{"compound": "gamma-TeO2", "space_group": "P212121", "system": "-0.75% biaxial strain in the (001) plane", "method": "GGA-PBE", "energy relative to the unstrained cell [meV/atom]": 0.393, "mean in-plane stress, positive in tension [GPa]": -0.301}
{"compound": "FeBiO3", "space_group": "No. 161", "system": "-1.5% biaxial strain in the (0001) plane, other dimensions held", "method": "PET-OMat-S (machine-learned potential)", "remark": "not the ground state", "energy relative to the unstrained cell [meV/atom]": 6.067, "mean in-plane stress, positive in tension [GPa]": -5.218}
{"compound": "Cd2B2O5", "space_group": "No. 2", "system": "+1.5% biaxial strain in the (010) plane, other dimensions held", "method": "GGA-PBE", "energy relative to the unstrained cell [meV/atom]": 3.617, "mean in-plane stress, positive in tension [GPa]": 3.240}
{"compound": "TiSiO4", "space_group": "P-6m2", "system": "+1% uniaxial strain along [11-20]", "method": "LDA", "energy relative to the unstrained cell [meV/atom]": 0.474, "uniaxial stress, positive in tension [GPa]": 0.761}
{"compound": "B2NP", "space_group": "No. 156", "system": "+1% uniaxial strain along [1-100]", "method": "GFN1-xTB (tight binding)", "energy relative to the unstrained cell [meV/atom]": 1.109, "uniaxial stress, positive in tension [GPa]": 3.880}
{"compound": "LiRbF2", "space_group": "No. 15", "system": "+2% uniaxial strain along [100]", "method": "PET-MAD-S 1.6 (machine-learned potential)", "energy relative to the unstrained cell [meV/atom]": 1.099, "uniaxial stress, positive in tension [GPa]": 1.117}
{"compound": "RuCoNiSi6", "space_group": "P3m1", "system": "+3% biaxial strain in the (0001) plane", "method": "PET-OMat-S (machine-learned potential)", "energy relative to the unstrained cell [meV/atom]": 14.10, "mean in-plane stress, positive in tension [GPa]": 5.750}
{"compound": "Ti3B2Si", "space_group": "No. 194", "system": "+1.6% biaxial strain in the (0001) plane, other dimensions held", "method": "CHGNet 0.3.0 (machine-learned potential)", "energy relative to the unstrained cell [meV/atom]": 5.889, "mean in-plane stress, positive in tension [GPa]": 4.537}
{"compound": "Ta2Ca2O7", "space_group": "No. 227", "system": "+1.5% biaxial strain in the (111) plane, other dimensions held", "method": "CHGNet 0.3.0 (machine-learned potential)", "energy relative to the unstrained cell [meV/atom]": 6.118, "mean in-plane stress, positive in tension [GPa]": 4.726}
{"compound": "GaIn5N6", "space_group": "No. 156", "system": "-1% uniaxial strain along [0001]", "method": "GGA-PBE", "energy relative to the unstrained cell [meV/atom]": 0.975, "uniaxial stress, positive in tension [GPa]": -1.893}
{"compound": "Al2In3As2Sb3", "space_group": "No. 44", "system": "-1.5% biaxial strain in the (001) plane", "method": "MACE-MPA-0 (machine-learned potential)", "energy relative to the unstrained cell [meV/atom]": 2.452, "mean in-plane stress, positive in tension [GPa]": -0.857}
{"compound": "AuAgHg2", "space_group": "Pmm2", "system": "-0.75% biaxial strain in the (001) plane", "method": "r²SCAN", "remark": "doubtful: it includes the strain energy of another functional's geometry", "energy relative to the unstrained cell [meV/atom]": 1.923}